* AgAu5In2 in I4/mmm: r2SCAN computed electronic band gap 0.00 eV
* MnO6Pd2Pt in Cmmm, orthorhombic: AM05 density of electronic states g(E) within roughly 0.4 eV on either side of the Fermi level 0.403 states/eV per atom, spin polarization near the Fermi level -5.46 %, largest atomic spin magnetic moment 4.064 μ_B
* Al6As4PSb in Pmm2, orthorhombic: HSE06 computed direct gap E_g,dir 1.678 eV
* Ag4BC in P4/mmm, tetragonal: LDA (remark: doubtful: it includes the strain energy of another functional's geometry) ΔH_mix relative to Ag2B (Fm-3m) and Ag2C (Fm-3m) -4.510 meV atom⁻¹
* MoO8V2 in Cmm2, orthorhombic, under uniaxial strain of +2% in the [001] direction, other dimensions fixed: CHGNet 0.3.0 (machine-learned potential) E_strain 0.897 meV atom⁻¹, uniaxial tensile stress (negative in compression) 0.917 GPa
* Ge2InLa in P-3m1, trigonal: MACE-MPA-0 (machine-learned potential) isotropic shear modulus μ (Hill approximation) 19.12 GPa, Hill Young's modulus E_H 51.68 GPa, C11 86.80 GPa, C12 53.14 GPa, C13 38.76 GPa, C33 88.21 GPa
* In2Ga2S2TeSe in Pm: r2SCAN (remark: doubtful: it relaxed to a cell whose proportions differ from the given one's by over 8%) formation enthalpy -0.58 eV/atom
* B4C4CdMg in P2/m, monoclinic: PBEsol volume 9.9 Å3/atom